Calculated properties

formula	space group	case	theory	remark	result	observed
UAg<sub>2</sub>Tl<sub>2</sub>Se<sub>4</sub> (uranium silver thallium selenide)	C2/m	(010) facet, film 6.3 angstroms in thickness	r²SCAN	-	largest spin moment on one atom 1.428 μB	-
ZrSHCl	R3m	-	DD-RSH-CAM	-	calculated widest gap near the Fermi level 3.291 eV; calculated gap between filled and empty levels 3.291 eV	-
Ti4MoC4	I4/m	(100) surface, 13.5 Å film	r2SCAN+SOC	-	work function 3.78 eV	-
KScTl<sub>2</sub>I<sub>6</sub> (potassium scandium thallium iodide)	R3	bromine dopant on an iodine site (site 1 of 2), 1-in-18 replacement	WC	doubtful: it includes the strain energy of another functional's geometry	substitution energy -0.50 eV	-
Pb<sub>2</sub>SeO<sub>4</sub>F<sub>2</sub>	C2/c	(110) facet, film 8.7 angstroms in thickness	LDA	-	surface energy 0.39 J/m2	-
berndtite (tin(IV) sulfide)	P-3m1	tellurium dopant on a sulfur site, 1-in-18 replacement	vdW-DF3-opt1	doubtful: it includes the strain energy of another functional's geometry	substitution energy 0.89 eV	-
HfGe (hafnium germanide)	Cmcm	(001) facet, film 9.6 angstroms in thickness	PBEsol	-	surface energy 1.64 J/m2	-
Re<sub>2</sub>STe<sub>3</sub>	P-1	-	rVV10	-	volume 24.8 Å³/atom	-
LiCa2NSe	P4/mmm	O substituting for N, 1 in 8	r²SCAN	-	substitution energy -3.07 eV	-
NbWGe<sub>2</sub>Si<sub>2</sub>	C2/m	-	r²SCAN	-	lattice constant a 8.765 Å; lattice constant b 3.299 Å; lattice constant c 6.609 Å; density 8.950 g/cm³; mean distance to the nearest neighbour 2.668 Å; β of the conventional cell 111.8 °	-
Y<sub>2</sub>Ir<sub>3</sub>Si<sub>5</sub> (yttrium iridium silicide)	C2/c	aluminum dopant on a silicon site (site 1 of 3), 1-in-20 replacement	optB88-vdW	-	density of states within about 0.4 eV of the Fermi level 0.373 states/eV per atom	-
Ca<sub>2</sub>CuO<sub>3</sub> (dicalcium cuprate)	Immm	gallium dopant on a copper site, 1-in-5 replacement	HSE06	-	density of states within about 0.4 eV of the Fermi level 0.112 states/eV per atom	-
Pb<sub>8</sub>S<sub>5</sub>SeTe<sub>2</sub>	P2/m	neutral lead-on-sulfur antisite defect (site 3 of 3), 32-atom cell, μ<sub>i</sub> = μ<sub>i</sub>(pure element)	LDA	doubtful: it includes the strain energy of another functional's geometry	defect formation energy 2.87 eV	-
Co-In compound CoIn<sub>4</sub>	R-3m	gallium dopant on an indium site (12-fold site), 1-in-28 replacement	r²SCAN	-	lattice constant a 6.973 Å; lattice constant c 8.620 Å; mean distance from the doped site to its 12 nearest neighbours 3.457 Å; change in volume per atom -0.439 %	-
MgAuCuO<sub>4</sub> (magnesium gold copper oxide)	Imma	lithium dopant on a magnesium site, 1-in-4 replacement	r²SCAN	-	lattice constant a 5.412 Å; lattice constant b 5.801 Å; lattice constant c 11.81 Å; mean distance from the doped site to its 4 nearest neighbours 1.986 Å; change in volume per atom -0.630 %	-
Al<sub>2</sub>BP<sub>2</sub>As	P3m1	(11-20) facet, film 5.5 angstroms in thickness	LDA	doubtful: it includes the strain energy of another functional's geometry	surface energy 1.07 J/m2	-
K<sub>2</sub>Mg<sub>2</sub>AsBi	P4mm	-	HSE06	-	bulk modulus 25 GPa	-
In<sub>5</sub>Al<sub>2</sub>As<sub>7</sub> (indium aluminum arsenide)	I-4m2	neutral vacant arsenic site (site 3 of 4), calculated in a cell of 28 atoms	r²SCAN	doubtful	net spin moment of the cell 0.481 μB; largest spin moment on one atom 0.054 μB	-
CaSn<sub>2</sub>Br<sub>6</sub> (calcium tin bromide)	C2/m	two-dimensional structure, thickness of 2 layers	r2SCAN-L	-	mean electron mass 0.48 m_e	-
Zr4CO	P2/m	-	SevenNet-l3i5 (machine-learned potential)	-	shear modulus (Hill average) 60.24 GPa; Young's modulus (Hill average) 158.7 GPa; Poisson's ratio (Hill average) 0.317; longitudinal speed of sound in a polycrystal 5.821 km/s; transverse speed of sound in a polycrystal 3.014 km/s; elastic Debye temperature 395.4 K	-
RbCuCl<sub>3</sub> (rubidium copper trichloride)	I4/mmm	-	MACE-MPA-0 (machine-learned potential)	-	elastic constant C11 35.09 GPa; elastic constant C12 11.15 GPa; elastic constant C13 4.88 GPa; elastic constant C33 28.76 GPa; elastic constant C44 7.87 GPa	-
CeIrGe<sub>3</sub> (cerium iridium germanide)	I4mm	(100) facet, film 8.7 angstroms in thickness	PBEsol	-	work function 4.15 eV	-
Zr-Ir compound Zr<sub>3</sub>Ir<sub>4</sub>	R-3	palladium dopant on an iridium site (14-fold site), 1-in-16 replacement	r2SCAN+rVV10	-	density of states within about 0.4 eV of the Fermi level 0.550 states/eV per atom	-
Co<sub>5</sub>Pt<sub>3</sub>Ge<sub>4</sub> (cobalt platinum germanide)	Pm	-	PET-OMat-S (machine-learned potential)	doubtful: the cell and its end members may not have kept one structure	energy of mixing from Co2Ge and Pt2Ge in the Pnma structure 49.64 meV/atom	-
TiSi<sub>3</sub>C<sub>4</sub>	P3m1	vanadium dopant on a titanium site (site 1 of 2), doped with 12.5% vanadium	PBEsol	-	net spin moment of the cell 1 μB; largest spin moment on one atom 0.217 μB	-
Sc<sub>5</sub>SiSe<sub>4</sub>	I4/m	(100) facet, film 8.6 angstroms in thickness	HSEsol	-	calculated band gap 0.00 eV	-
NaAg<sub>3</sub>TiTe<sub>4</sub> (sodium silver titanium telluride)	P-43m	manganese dopant on a silver site, 1-in-12 replacement	PBEsol	-	calculated widest gap near the Fermi level 0.385 eV; calculated gap between filled and empty levels 0.207 eV	-
SnO<sub>2</sub> (stannic oxide)	P6<sub>3</sub>/mmc	-	PBEsol	-	energy of formation -1.24 eV/atom	SnO2 (tetragonal, P42/mnm): formation enthalpy = -580.7 kJ/mol (298 K)
GeSi<sub>8</sub>C	R3m	(11-20) facet, film 5.6 angstroms in thickness	optB88-vdW	-	calculated band gap 0.00 eV	-
D019 MoIr<sub>3</sub>	-	(10-10) facet, film 4.7 angstroms in thickness	PBEsol	-	surface energy 3.18 J/m2	-
NbW3Se5Te3	P3m1	Br substituting for Se (site 3 of 5), 1 in 15	r²SCAN	-	density of states within about 0.4 eV of the Fermi level 0.408 states/eV per atom	-
Ti<sub>3</sub>MoCo<sub>2</sub>Si<sub>3</sub> (titanium molybdenum cobalt silicide)	Amm2	(010) facet, film 16.1 angstroms in thickness	HSE06	-	density of states within about 0.2 eV of the Fermi level 0.413 states/eV per atom	-